Computed values

Crystal, Space group, System, Theory, Remark, CBM effective mass [m0]
Br2Cl3F3, Cm, "-3.6% uniaxial strain along [010], other dimensions held", DFT (LDA), doubtful: it relaxed to a cell whose proportions differ from the given one's by over 8%, 0.91
CaMgAsBr, "Pmm2, no. 25", under 1 GPa pressure, DFT-PBE, -, 0.20
LiInSe2, Pna21, -1% biaxial strain in the (010) plane, PBEsol+D3, -, 0.21
Cd6SeSTe4, "P3, no. 143", -, DFT (r2SCAN), -, 0.10